Al₃Sc (L12, Cu3Au structure type), Σ5 (310)[001] symmetric tilt GB, Ru on Sc site, on a Sc site at a distance of 0.4 Å from the grain boundary plane, 1 solute atom per 1.06 nm² of boundary by r2SCAN (remark: not checked against measurements; the solute relaxes over 1 Å off that site) => energy of the segregated solute minus that of the solute on a substitutional site in bulk Al₃Sc -0.65 eV